According to r²SCAN, from the Fermi surface, RbY3Zn4Te2 (space group R3m) has a ⟨ħω_p⟩ of 2.18 eV.